DFT results

Co₂FeIn (P4/mmm, no. 123), constrained to the Co₂FeAl lattice by PBEsol -> avg. Fermi velocity vF 3.583 10⁵ m/s, maximum spin magnetic moment on a single atom 2.640 Bohr magnetons
Mn₂PBr (R3m, no. 160), P = 3 GPa by rev-vdW-DF2 -> avg. Fermi velocity vF 2.143 10⁵ m/s, maximum spin magnetic moment on a single atom 3.317 Bohr magnetons
Hf₂NiCu (Amm2, no. 38), +1.6% biaxial strain parallel to (010) by WC -> avg. Fermi velocity vF 2.172 10⁵ m/s, strain-induced change in total energy 5.612 meV per atom, average in-plane normal stress (+ tensile, − compressive) 3.226 GPa
NiAg (P6₃/mmc, no. 194) by LDA -> avg. Fermi velocity vF 3.016 10⁵ m/s, maximum spin magnetic moment on a single atom 0.104 Bohr magnetons
WCrN₂ (P3m1, no. 156), constrained to the WMoN₂ lattice by r2SCAN (remark: doubtful) -> avg. Fermi velocity vF 3.914 10⁵ m/s
SnCuO₂ (P4mm, no. 99) by LDA -> avg. Fermi velocity vF 3.488 10⁵ m/s
CuCl₂ (P4/mmm, no. 123) by PBE+D3 -> avg. Fermi velocity vF 4.343 10⁵ m/s
ZnSiSb₂ (P4/mmm, no. 123) by PBEsol -> avg. Fermi velocity vF 10.46 10⁵ m/s
CoAgZn₂ (P4/mmm, no. 123), -0.5% biaxial strain parallel to (001) by PBE -> avg. Fermi velocity vF 4.618 10⁵ m/s
NiAs-type ScTe (P63/mmc), +3% biaxial strain in the (0001) plane by PBE (remark: doubtful) -> avg. Fermi velocity vF 3.359 10⁵ m/s
RuGe (P6₃/mmc, no. 194), relaxed from the NiAs structure type by PBE (remark: doubtful) -> avg. Fermi velocity vF 1.975 10⁵ m/s
EuO (Fm-3m), -1% uniaxial strain along [111] by PBE -> avg. Fermi velocity vF 1.367 10⁵ m/s, maximum spin magnetic moment on a single atom 6.570 Bohr magnetons, strain-induced change in total energy 0.863 meV per atom, axial stress under uniaxial loading (tensile positive) -1.427 GPa; vs expt.: unstrained EuO (rock salt, Fm-3m): ordered moment 6.9 μB (for Eu)